First-principles data

Compound  Functional  Oxygen coverage θ$_O$ [ML]
O$_{ads}$ on Ru(0001) covered with one monolayer of Pt and then dosed with 100 L of O$_2$ at 300 K  kinetic Monte Carlo on PET-MAD (a learned potential)  0.48